Computed values

Q: What does r²SCAN+rVV10 give for BeGeW2Te6 (P-1)?
A: The density is 7.43 g/cm³, the energy above competing phases is 33 meV/atom, the cohesive energy is 4.12 eV/atom and the states at Fermi level is 0.08 per eV per atom.

Q: What does r2SCAN meta-GGA give for cubic Na$_3$Co$_4$Sn$_{13}$ (#223)?
A: The density is 7.02 g/cm³, the energy above competing phases is 109 meV/atom, the cohesive energy is 3.21 eV/atom and the states at Fermi level is 0.47 per eV per atom.

Q: What does r²SCAN+rVV10 give for tetragonal Pd$_2$S (#141)?
A: The density is 8.22 g/cm³, the energy above competing phases is 49 meV/atom, the cohesive energy is 4.28 eV/atom and the states at Fermi level is 0.25 per eV per atom.

Task: estimate the r²SCAN+rVV10 result for orthorhombic MnNi$_2$ (#71).
Answer: density 8.49 g/cm³, cohesive energy 4.56 eV/atom and states at Fermi level 0.885 per eV per atom